Simulation summary

Crystal & Case & Functional & Remark & Energy of the proposed path's top above the separately adsorbed reactants [eV] & Energy of the proposed path's top above the separately adsorbed products [eV] \\
\hline
H$_{2}$* + Br* → HBr* + H* on Mo(110) (3.6 Br/nm² precoverage) & simulation cell of 1.12 nm² in the surface plane & optB88-vdW//rev-vdW-DF2 & the same calculation in rev-vdW-DF2 missed its lab check on clean surfaces' barriers; no saddle was found on the path & 1.87 & 0.50 \\